DFT results

In2TeSe4 (space group C2/m) / r²SCAN+rVV10 / magnetic moment: 0.0 μ_B/atom
CsAl2Br6F (space group Pa-3) / DFT-r2SCAN / magnetic moment: 0.0 μ_B/atom